crystal & system & theory & remark & activation energy for the back reaction [eV] \\
\hline
clean Si(001)-(2×1) & reaction BH3(g) → BH2* + H* (dissociative adsorption) at neighbouring atoms of two dimers in one row (bare Si and bare Si), 2.36 nm² cell & r2SCAN+rVV10 & this method missed its lab check on barriers; a higher saddle may lie on the way; the path was followed in a higher electronic state; the saddle covers only a later part of the step; the saddle covers only part of the step & 0.67 \\